| Compound | Space group | Theory | Remark | Energy relative to the composition-weighted average of NbC and VC in their Fm3̄m forms [meV/atom] |
|---|---|---|---|---|
| Nb2VC3 | Immm | WC | doubtful: it includes the strain energy of another functional's geometry | 54.92 |